monoclinic potassium lutetium tungstate
functional: BLYP
NAC-corrected ω_max at Γ: 891 1/cm